Calculated properties

r2SCAN+rVV10 run on Cs2KBi2Cl9 (cesium potassium bismuth chloride) in No. 150 finished: electron effective mass in the ab plane = 0.83 m_0, effective mass of electrons along the crystallographic c axis = 1.1 m_0
r2SCAN meta-GGA run on Ca4Mg3Al in P4/mmm finished: λ at the reflectance dip = 410 nm, reflectance at the dip minimum = 55 %